At the r2SCAN+rVV10 level, amorphous Sb10Te75Se15 (remark: a learned potential made the glass) shows a dens. of 5.68 g/cc.
According to r2SCAN+rVV10, melt-quenched amorphous Si0.52Al0.25Zr0.23O1.875 (remark: a learned potential made the glass) has a harmonic phonon specific heat at 500 K of 0.809 J/g·K and a harmonic phonon specific heat at 600 K of 0.855 J/g·K.
At the r2SCAN+rVV10 level, melt-quenched amorphous Hf0.31Zr0.29La0.21Nb0.19O1.99 (remark: a learned potential made the glass) shows a κ_min (Cahill-Pohl, 300 K) of 0.87 W/(m·K), a high-temperature k_min from the Cahill model of 0.97 W/(m·K), a longitudinal elastic wave speed of 4.81 km s⁻¹ and a v_T of 2.53 km s⁻¹.
According to DFT-r2SCAN, melt-quenched amorphous AlSiOxNy (Al:Si = 70:30, O:N = 61:39) (remark: a learned potential made the glass) has a static dielectric constant of 8.625.
According to r2SCAN+rVV10, amorphous Ge24Se55Te21 (remark: a learned potential made the glass) has an average Born effective charge of Ge of 2.42 e, an average Born effective charge of Se of -1.15 e and an average Born effective charge of Te of 0.23 e.
At the r2SCAN+rVV10 level, amorphous Ge32Te35S33 (remark: a learned potential made the glass; this method failed its lab check; its conductivities tend to be low) shows a harmonic (Allen-Feldman) thermal conductivity at 100 K of 0.126 W/(m·K), a harmonic (Allen-Feldman) thermal conductivity at 150 K of 0.135 W/(m·K), a harmonic (Allen-Feldman) thermal conductivity at 200 K of 0.139 W/(m·K), a harmonic (Allen-Feldman) thermal conductivity at 250 K of 0.141 W/(m·K), a harmonic (Allen-Feldman) thermal conductivity at 400 K of 0.143 W/(m·K) and a harmonic (Allen-Feldman) thermal conductivity at 500 K of 0.144 W/(m·K).
At the r2SCAN+rVV10 level, melt-quenched amorphous Si0.71Li0.29O1.565 (remark: a learned potential made the glass) shows a mass density ρ_m of 2.390 g/cc, an elastic modulus of 69.364 GPa, a mean cation coordination number of 3.919, an average bond length of 1.727 Å and an E_form of -2.872 eV per atom.
According to r2SCAN+rVV10, melt-quenched amorphous Si–H (81 at.% Si and 19 at.% H, density 2.291 g/cm³) (remark: a learned potential made the glass) has a system pressure of 4.5 GPa.